| compound | symmetry | functional | remark | result |
|---|---|---|---|---|
| CsRh4Pd6Zn4As4 | P4/mmm | r²SCAN+rVV10 | - | net magnetic moment μ 0.0 μB per atom |
| ilmenite sodium antimonate | - | derived from the study of a defect (r²SCAN, against HSE06's band edges), and from the study of self-trapping (r²SCAN, with the carrier's self-interaction removed) | - | energy change on substituting a proton for a hole -1.38 eV |
| WRh | Pmma | r2SCAN | - | atomic volume 15 A^3/atom |
| YCo4B2C(111) surface | Cmmm | r2SCAN | - | vacuum work function 3.7 eV |
| NaGeTaO5 | C2/c | SCAN | - | theoretical E_g (direct) 3.97 eV |
| Ba2HoGaSe5 | Pnma | HSE06 | 4f levels left out | theoretical band gap 2.9 eV |
| Tl7ReP8O16F16(110) surface | C2/m | r²SCAN+rVV10 | perhaps lowered by a distortion | γ_surf 0.2 J/m^2 |
| Cd(OH)F (cadmium hydroxyfluoride) | Pnma | r²SCAN+rVV10 | - | atomic volume 12 A^3/atom |